Calculated properties

## tetragonal BaPdF4 [P4/mbm], element: F
an NMR calculation (GIPAW in r²SCAN-L) results
¹⁹F shielding tensor span: 543 ppm